Simulation summary

Q: What does LDA give for In6AlAs6Sb [R3m] (remark: doubtful: it includes the strain energy of another functional's geometry)?
A: The formation enthalpy is -0.2 eV atom⁻¹.

Q: What does RPA@PBEsol give for manganese disilicide [P4/mmm] (remark: doubtful: it includes the strain energy of another functional's geometry)?
A: The formation enthalpy is -0.2 eV atom⁻¹.

Task: estimate the SCAN result for SrMg2Sb2 [I4/mmm].
Answer: formation enthalpy -0.7 eV atom⁻¹

Q: What does r2SCAN+D3(BJ) give for CsKYInCl6 [R3] (remark: doubtful: it includes the strain energy of another functional's geometry)?
A: The formation enthalpy is -2.2 eV atom⁻¹.

Q: What does PBEsol give for TaN [P63/mmc]?
A: The formation enthalpy is -1.1 eV atom⁻¹.
Experiment gives TaN (phase not stated) a formation enthalpy of -58.2 kcal/mol (298 K).

Task: estimate the LDA result for MgZn2SbAs [C2/m] (remark: doubtful: it includes the strain energy of another functional's geometry).
Answer: formation enthalpy -0.2 eV atom⁻¹

Q: What does r2SCAN give for CuBSe2 [C2/m]?
A: The formation enthalpy is -0.1 eV atom⁻¹.

Q: What does BEEF-vdW give for La3Sn [I4/mmm]?
A: The formation enthalpy is -0.4 eV atom⁻¹.

Task: estimate the MS-PBEl result for MgNi2In [P6_3/mmc].
Answer: formation enthalpy -0.2 eV atom⁻¹

Q: What does PET-OMAD-S (machine-learned potential) give for CSi5 [P3m1]?
A: The formation enthalpy is 0.2 eV atom⁻¹.

Task: estimate the HSE06 result for SnGe2SiO8 [P-4].
Answer: formation enthalpy -1.9 eV atom⁻¹

Q: What does HSE06 give for As5AlN3P3 [P3m1]?
A: The formation enthalpy is 0.4 eV atom⁻¹.

Task: estimate the PBEsol result for Cd3Pt4Cu [I4/mmm].
Answer: formation enthalpy -0.3 eV atom⁻¹

Q: What does optB88-vdW give for Cd4SbAsCl2 [I-4] (remark: doubtful: it includes the strain energy of another functional's geometry)?
A: The formation enthalpy is -0.5 eV atom⁻¹.

Q: What does SevenNet-l3i5 (machine-learned potential) give for LaCoH6 [R-3m]?
A: The formation enthalpy is -0.4 eV atom⁻¹.

Q: What does RPA@r2SCAN give for LiNbO3-type ZnGeO3 [R3c]?
A: The formation enthalpy is -1.8 eV atom⁻¹.

Q: What does r2SCAN give for Mg2PbSnTe4 [Pmm2]?
A: The formation enthalpy is -0.7 eV atom⁻¹.

Task: estimate the PET-MAD-S 1.6 (machine-learned potential) result for Ga5AlP4As2 [P3m1].
Answer: formation enthalpy -0.4 eV atom⁻¹

Task: estimate the r2SCAN result for MgBe3Se4 [P63mc].
Answer: formation enthalpy -1.0 eV atom⁻¹

Task: estimate the r2SCAN result for K3NaO2 [P-4m2].
Answer: formation enthalpy -1.2 eV atom⁻¹

Q: What does MS2 give for BaAlGa2Si [I4mm] (remark: doubtful: it includes the strain energy of another functional's geometry)?
A: The formation enthalpy is -0.3 eV atom⁻¹.

Task: estimate the MS-PBEl result for TaNi2Si2 [I4/mmm].
Answer: formation enthalpy -0.5 eV atom⁻¹

Q: What does PET-OMAD-S (machine-learned potential) give for ZrSn2CuN [P4/mmm]?
A: The formation enthalpy is 0.0 eV atom⁻¹.

Task: estimate the PBEsol result for CaZnO2 [R-3m].
Answer: formation enthalpy -2.1 eV atom⁻¹

Q: What does BEEF-vdW give for Zn7S6Se [R3m]?
A: The formation enthalpy is -0.8 eV atom⁻¹.

Task: estimate the rev-vdW-DF2 result for Sn7S2SeTe4 [R3m] (remark: doubtful: it includes the strain energy of another functional's geometry).
Answer: formation enthalpy -0.4 eV atom⁻¹

Q: What does PBEsol give for cobalt zirconium hexafluoride [R-3]?
A: The formation enthalpy is -2.9 eV atom⁻¹.

Q: What does MS0 give for NaSr2LaSe4 [P2/m]?
A: The formation enthalpy is -2.0 eV atom⁻¹.

Task: estimate the PBEsol result for BaSrCoNiO6 [F-43m].
Answer: formation enthalpy -1.7 eV atom⁻¹

Task: estimate the SevenNet-l3i5 (machine-learned potential) result for CsAgAsCl6 [C2].
Answer: formation enthalpy -0.9 eV atom⁻¹

Task: estimate the vdW-DF3-opt2 result for SrMg2Au [Cmcm].
Answer: formation enthalpy -0.5 eV atom⁻¹

Q: What does rVV10 give for ScIn3Se6 [R3m]?
A: The formation enthalpy is -0.7 eV atom⁻¹.